{"compound": "SrF2", "space_group": "P-62m", "method": "r²SCAN shifted to the HSE06 gap", "onset of direct absorption at 1 per μm [eV]": 9.07, "calculated onset above band gap [eV]": 0.03, "onset of direct absorption at 10 per μm [eV]": 10.32, "direct absorption at 589 nm [per μm]": 0.00, "efficiency of an ideal solar cell 0.5 μm thick by direct absorption [%]": 0.0}